Calculated properties

CHCHC adsorbed on the Ni/Si-terminated NiSi(111) surface was studied in rev-vdW-DF2 (remark: this method missed its lab check), where its formation energy (against CH4(g) and H2(g)) equals 3.38 eV.

Within optB88-vdW//r2SCAN+rVV10, the reaction O-H* + HfCl4 → O-HfCl3* + HCl at a full inhibitor layer of 2,2,6,6-tetramethyl-3,5-heptanedione (enol) (bound by Hthd + OH* → C11H19O2* + H2O; 1.4 per nm²) on amorphous SiO$_{2}$ with 4.1×10¹⁴ OH/cm² (supercell area of 1.45 nm²) (remark: not checked against measurements; a higher saddle may lie on the way; an unconfirmed saddle; one patch of a glass that a learned potential made; the reference layer relaxed to a lower form; the slab has a lower form) is found to have a transition-state energy (relative to the separated reactants) of -0.45 eV, an activation barrier (from the adsorbed state) of 0.65 eV and a shift of the transition-state energy by the inhibitor (inhibited less uninhibited surface, each at its best site) of 0.24 eV.

Within optB88-vdW//rev-vdW-DF2, the reaction Mo(acac)3(g) + 27/10 SiH4(g) → Mo(s) + 27/10 SiH3OC(CH3)(CHC(CH3)(O))(g) + 3/10 CO2(g) + 6/5 CH4(g) (acac: acetylacetonate) (remark: this method missed its lab check, putting depositions too far uphill) is found to have an electronic reaction energy of -0.79 eV, a reaction free energy with each gas at 1 bar (200 °C) of -1.18 eV, a reaction free energy with each gas at 1 bar (300 °C) of -1.31 eV and a reaction free energy with each gas at 1 bar (400 °C) of -1.43 eV.

the SiHClI⁺ + I + 2e⁻ channel in electron ionization of gaseous SiHClI$_{2}$ was studied in r2SCAN-D4//ωB97X-D3(BJ) (remark: not checked against measurements), where its thermochemical threshold energy at 0 K equals 10.62 eV.

the reaction COOH* → COH* + O* on Pt(111) was studied in rev-vdW-DF2 (remark: this method missed its lab check), where its activation barrier from the adsorbed reactant equals 2.22 eV.

the reactant complex of the gas-phase oxidative addition Ru(PhEt) + HCl → RuH(PhEt)Cl (triplet; PhEt: ethylbenzene) was studied in ωB97X-D3(BJ), where its Cl-H distance (bond that the reaction breaks) equals 1.29 Å, its Cl-H Mayer bond order (bond that the reaction breaks) equals 0.94, its Ru-Cl distance (bond that the reaction forms) equals 2.47 Å, its Ru-Cl Mayer bond order (bond that the reaction forms) equals 0.36, its Ru-H distance (bond that the reaction forms) equals 3.12 Å and its Ru-H Mayer bond order (bond that the reaction forms) equals 0.00.

A Zn atom (with a share of the trapped electrons; neighbours O at 1.97, 2.02 and 2.18 Å; nearest metal Zn at 2.45 Å; 1.6 Å from the defect) at an O vacancy holding one H (charge -1; as H on metal; the missing O was bonded to 1 Ga and 3 Zn; nearest metals Zn at 1.5 Å, Zn at 1.6 Å, Zn at 1.8 Å, Zn at 2.0 Å and Zn at 3.3 Å) in amorphous Ga-Zn oxide (Ga:Zn = 1:2) was studied in DFT-r2SCAN (remark: not checked against measurements; a learned potential made the glass; metals trap two of the electrons, and in HSE06 such forms are almost never as stable as charge +1; without the cell's charged background, about 0.2 eV higher per unit of positive charge; with the core hole its sign may differ), where its initial-state Zn 1s binding-energy shift (relative to its element's mean in the defect-free film) equals 0.90 eV and its initial-state Zn 1s binding-energy shift (relative to the same atom without the defect) equals 1.06 eV.

Within r2SCAN+rVV10, the reaction Si-Si + H2O → Si-OH + H-Si of one molecule with one Si-Si bond in hydrogenated amorphous silicon, with 10% H (modelled as H12Si108) (at one 2.45 Å bond picked for a low transition state, with the attacked Si bonded to 1 H and 3 Si, and the leaving Si to 4 Si at angles of 109°, 119° and 122° to the bond, at the transition state) (remark: a learned potential made the glass) is found to have a Bader charge of the attacked Si of 0.93 e, a Bader charge of the leaving Si of 0.09 e, a Bader charge of the molecule's O of -1.41 e and a Bader charge of the transferred H of 0.56 e.

the gas-phase dissociation SbEt → Sb + C2H5 was studied in r2SCAN-D4//ωB97X-D3(BJ) (remark: not checked against measurements), where its bond dissociation energy at 0 K equals 1.80 eV.

Within rev-vdW-DF2//r2SCAN+rVV10, the reaction Br* + H* → HBr(g) (recombinative desorption) at the two atoms of one dimer (Si-Br and Si-H) on otherwise clean Si(001)-2×1 (2.36 nm² cell) (remark: not checked against measurements) is found to have a reaction energy (to the separated products) of 2.73 eV.

Within RPBE//rev-vdW-DF2, the reaction Ru(s) + Al(CH3)3(g) → RuAl(s) + 3/4 C(s) + 9/4 CH4(g) (remark: this method missed its lab check, putting depositions too far uphill) is found to have an electronic reaction energy of -2.41 eV, a reaction free energy with each gas at 1 bar (200 °C) of -2.74 eV, a reaction free energy with each gas at 1 bar (300 °C) of -2.81 eV and a reaction free energy with each gas at 1 bar (400 °C) of -2.88 eV.

Within rev-vdW-DF2//r2SCAN+rVV10, the removal of one surface atom as Al(g) on aluminum (100) surface, bare before adsorption, with 6.3 × 10¹⁴ H atoms/cm² adsorbed (cell area 1.27 nm²) (remark: not checked against measurements; an upper bound) is found to have a removal energy (at the easiest site found, with any ligands taken from the surface) of 3.85 eV.

Within PBE0-D3(BJ), the gas-phase reaction SiPh(OMe)3 + HF → SiF(OMe)3 + C6H6 is found to have a magnitude of the transition state's imaginary frequency of 805 cm-1, a F-H distance in the transition state (breaking bond) of 1.214 Å, a Si-C distance in the transition state (breaking bond) of 2.049 Å, a C-H distance in the transition state (forming bond) of 1.304 Å and a Si-F distance in the transition state (forming bond) of 1.976 Å.

Within DFT-PBEsol, wurtzite AlN with Y on 8.33% of the cation sites (stress-free, one quasi-random Al44Y4N48 cell) (remark: not checked against measurements) is found to have a lattice constant a of 3.174 Å and a lattice constant c of 5.025 Å.

Within r2SCAN+rVV10//rev-vdW-DF2, the step from cyclo[CCH(O)CHCH$_{2}$CHCH]* and O* (initial state) to cyclo[CCH(O)CHCHCHCH]* and OH* (final state) on the Ir(211) facet (remark: the same calculation in rev-vdW-DF2 missed its lab check) is found to have an activation barrier from the separately adsorbed reactants of 1.44 eV.

A C atom (bonded to 3 H and C; one of 2 alike) of intact adsorbed acetone on clean RuAl(110) surface (adsorbate coverage of 1.00 per nm²) was studied in r2SCAN+rVV10, where its shortest bond length C-H equals 1.09 Å, its longest bond length C-H equals 1.10 Å, its bond length C-C equals 1.51 Å and its height above the adsorbate-free surface's top heavy atom equals 2.9 Å.

Within rev-vdW-DF2//r2SCAN+rVV10, the reaction O-H* + Ru(EtCp)2 → O-Ru(EtCp)* + EtCpH (Ru(EtCp)2 = bis(ethylcyclopentadienyl)ruthenium) at a full inhibitor layer of trimethoxy(propyl)silane (bound by Si(nPr)(OMe)3 + H* → SiC5H13O2* + CH4O; 1.6 per nm²) on amorphous Ta$_{2}$O$_{5}$ with 4.7×10¹⁴ OH/cm² (supercell area of 1.27 nm²) (remark: not checked against measurements; one patch of a glass that a learned potential made; the separated products may be too high; the slab has a lower form) is found to have a reaction energy (from the separated reactants to the separated products) of 1.69 eV.

Within HSE06 (partly with r2SCAN force constants) + T-matrix and Boltzmann transport, a substitutional Hf impurity in diamond (carbon) (charge state 0, defect concentration 1×10²⁰ cm⁻³, T = 300 K, within the RTA) (remark: the same calculation in r2SCAN missed its lab check; from a small supercell, whose images affect the defect strongly) is found to have a phonon frequency (below which 50% of the heat is carried) of 13 THz and a phonon mean free path (below which 50% of the heat is carried) of 110 nm.

SiH$_{2}$F(ads) → SiH$_{2}$(ads) + F(ads) on Si-terminated RhSi(011) (MnP type, axes b < a < c) was studied in harmonic transition-state theory on optB88-vdW//rev-vdW-DF2 (remark: the same calculation in rev-vdW-DF2 missed its lab check on barriers), where its log10 of the forward rate constant in s⁻¹ (200 °C) equals 10.7, its log10 of the forward rate constant in s⁻¹ (300 °C) equals 11.1, its log10 of the forward rate constant in s⁻¹ (400 °C) equals 11.3 and its log10 of the backward rate constant in s⁻¹ (300 °C, per site at unit coverages) equals 8.4.

Within DFT-r2SCAN, a Zn atom (bonded to 4 O; to 5 O without the defect; 3.62 Å from the defect) at an O vacancy (charge 0; the missing O was bonded to 1 In, 1 Ga and 1 Zn; nearest metals Ga at 1.4 Å, Zn at 1.5 Å, In at 2.8 Å, Ga at 3.3 Å and Zn at 3.5 Å) in amorphous In-Ga-Zn-O (In:Ga:Zn = 1:1:4) (remark: not checked against measurements; a learned potential made the glass; with the core hole its sign may differ) is found to have an initial-state Zn 1s binding-energy shift (relative to its element's mean in the defect-free film) of -0.38 eV and an initial-state Zn 1s binding-energy shift (relative to the same atom without the defect) of -0.32 eV.

Within CCSD(T)//ωB97X-D3(BJ), free-electron attachment to gas-phase W(PH$_{3}$) producing the atomic tungsten anion and neutral PH$_{3}$ (remark: not checked against measurements; includes a large, rough spin-orbit shift; a ground state's spin is unsure; the neutral has a lower form) is found to have a thermochemical threshold energy at 0 K of -0.23 eV.

one As dopant at a first-layer Rh lattice site of the Rh(110) slab was studied in rev-vdW-DF2 (remark: this method missed its lab check on pure metals), where its substitution energy (As taken from gaseous AsH3 minus 3/2 H2, Rh returned to solid Rh) equals -2.96 eV and its segregation energy (from the like site 5.2 Å deep, negative if this site is favored) equals -2.01 eV.

Within DFT-r2SCAN, an In atom (bonded to 6 O; 3.88 Å from the defect) at interstitial H (charge +1; as a hydroxyl; nearest metals In at 2.3 Å, Ga at 2.6 Å, In at 2.6 Å, In at 2.7 Å and Ga at 2.9 Å) in amorphous In-Ga-Zn oxide (In:Ga:Zn = 2:2:1) (remark: not checked against measurements; a learned potential made the glass; without the cell's charged background, about 0.2 eV higher per unit of positive charge; with the core hole its sign may differ) is found to have an initial-state In 1s binding-energy shift (relative to its element's mean in the defect-free film) of -0.30 eV and an initial-state In 1s binding-energy shift (relative to the same atom without the defect) of 0.06 eV.

Cl on O's site in amorphous Ga2O3 (mean over sites, Fermi level at the conduction band minimum, against ½Cl2 and ½O2) was studied in DFT-HSE06 (remark: a learned potential made the glass; not checked against measurements), where its formation energy (charge +1) equals 3.63 eV and its formation energy (charge -1) equals 3.52 eV.